crystal	space group	case	method	remark	vF (Fermi-surface average) [×10⁵ m/s]
PtPb3Bi	#136	r2SCAN lattice parameters and atomic positions	r2SCAN+SOC	without dispersion, so weakly bound layers or chains may lie too far apart	5.46
Hg2AsF6	#12	structure optimized with r2SCAN, axes chosen so that b > c > a	LAK	without dispersion, so weakly bound layers or chains may lie too far apart	13.0